Simulation summary

| Compound | System | Method | Remark | Result |
|---|---|---|---|---|
| monoclinic HfO2(-111) with hydroxyl coverages of 2.3 OH/nm² (terminal) and 2.3 OH/nm² (bridging) | reaction O-H* + O-ZnEt* → (O)2Zn* + C2H6 (later ligand exchange; following O-H* + ZnEt2 → O-ZnEt* + C2H6; the grafted Zn is bonded to one O and one OH of the surface), 1.31 nm² cell | r²SCAN+rVV10 | - | d(H–C) at the TS (bond formed) 1.38 angstrom; R(O-H) in the transition-state geometry, bond broken 1.32 angstrom; R(Zn-C) in the transition-state geometry, bond broken 2.15 angstrom; lower bound on the size of the imaginary frequency along the reaction coordinate at the TS 1393 cm-1 |
| loss of one H atom from adsorbed HCOOH to the Mo(110) surface, leaving HCOO* and H*, at an oxygen precoverage of 6.2 atoms per nm² | 1.12 nm² cell | optB88-vdW//rev-vdW-DF2 | the same calculation in rev-vdW-DF2 missed its lab check on clean surfaces' barriers; the barrier may be too high, as the path starts above the reactants' lowest state; any barrier to entering the layer is left out | ETS relative to the gas-phase reactant -0.69 eV |